PBE+D4 predicts that a nanosheet of In6TeSe3S2 (remark: doubtful) has an ionization potential of 6.08 eV.
DFT (LDA) gives a sheet of As (space group Cmce) (1 layer) an ionization potential of 4.39 eV.
HSE06@PBE predicts that Ga5P2As3 (100) (space group Imm2) (thickness t = 3.9 Å) has an ionization potential of 5.81 eV.
DFT-r2SCAN gives w-boron nitride (11-20) (space group P63mc) (thickness t = 7.7 Å) an ionization potential of 6.88 eV.
In the lab, AlN (P63mc) shows an ionisation energy of 9.5 eV (air-exposed epitaxial film, unchanged after sputter and anneal, synchrotron ARUPS). PBEsol+D3(BJ) predicts that cubic aluminum nitride (110) (space group F-43m) (thickness t = 10.8 Å) has an ionization potential of 5.64 eV.
PW91 gives In2GaAlSb4 (010) (space group Cm) (thickness t = 9.1 Å) an ionization potential of 4.56 eV.
DFT-PBE predicts that the (001) face of zinc metastannate (ZnSnO3) (space group C2/m) (thickness t = 6.0 Å) has an ionization potential of 7.53 eV.
Experiment gives SnO2 (P42/mnm) an ionisation energy of 7.9 eV. DFT-PBE predicts that the (110) face of stannic oxide (SnO2) (space group I-42d) (thickness t = 6.2 Å) has an ionization potential of 7.69 eV.